Calculated properties

LaPdCuZn (R3m), Al substituting for Zn, 1 in 8 by DFT (r2SCAN) => substitution energy -0.41 eV
Al$_2$In$_6$O$_8$Pt (Fm-3m) by SevenNet-l3i5 (machine-learned potential) => volume 15.1 Å³ per atom
AlGeP (P3m1), (11-20) slab, slab thickness = 7.8 Å by DFT (PBEsol) => surface energy 1.00 J/m²
zinc-blende MnN (F-43m), Co substituting for Mn, 1 in 16 by TPSS (remark: doubtful: the average over energy may be far from the value at the Fermi level itself, and can even change the other way) => density of states within about 0.4 eV of the Fermi level 0.808 states/eV per atom
TiS$_3$ (titanium trisulfide) (P2$_1$/m), Pd incorporated on the Ti sublattice, on 1 of 8 sublattice sites by rVV10 => substitution energy 4.33 eV
AlAsIn$_2$N$_2$ (Imm2), (100) slab, slab thickness = 9.2 Å by r2SCAN+SOC => ionization energy 5.30 eV
InAl4P3Sb2 (R3m), (11-20) surface, 6.2 Å film by hybrid DFT (HSE06) => ionization energy 5.56 eV
Ni$_3$C (nickel carbide) (R-3c), S incorporated on the C sublattice, on 1 of 8 sublattice sites by hybrid DFT (HSE06) => density of states within about 0.4 eV of the Fermi level 0.352 states/eV per atom